r2SCAN meta-GGA predicts that a neutral antimony-on-gallium antisite (Sb_{Ga}) in GaAl2Sb3 (P3m1) (24-atom cell) has a mean radial displacement of the defect's first coordination shell (positive outward) of 0.257 angstrom and a largest displacement of a host atom of 0.321 angstrom.